Calculations on a magnesium dopant on an aluminum site (Mg_Al) in wurtzite AlN (P6_3mc, no. 186) (0 charge state, S = 1/2, near-C3v symmetry) with DD-PBE0 on HSE06 geometries yield a net spin on all the Al atoms of -0.01 electrons, a net spin on all the Mg atoms of 0.02 electrons and a net spin on all the N atoms of 0.98 electrons.
With PBEsol on HSE06 geometries, we obtain for a nitrogen dopant on an oxygen site (N_O) in θ-Al2O3 (defect charge +2, S = 1/2, O position (3 × Al, d_avg = 1.83 Å), ~C1 point symmetry) a net spin on all the Al atoms of 0.03 electrons, a net spin on all the N atoms of 0.64 electrons and a net spin on all the O atoms of 0.33 electrons.